Compound, Space group, Case, Functional, Calculated smallest direct gap [eV], experimental value
GaInO3, #155, ε_biax = +1.2% in the (0001) plane, LDA, 1.374, "unstrained GaInO3 (β-Ga2O3 type, C2/m): band gap = 3.3 eV (approximate)"